With DFT-PBEsol, we obtain for RhAuSn2 (space group P-3m1) a cell volume per atom of 20 Å³/atom.